Calculated properties

- Na2BaOsO5 [Immm], 189Os Mössbauer spectrum: r2SCAN meta-GGA osmium nuclear quadrupole coupling e²Qq 3.37 mm/s, osmium electric field gradient (V$_{zz}$) 4.73 ×10²¹ V/m², asymmetry parameter η of the Os EFG tensor 0.06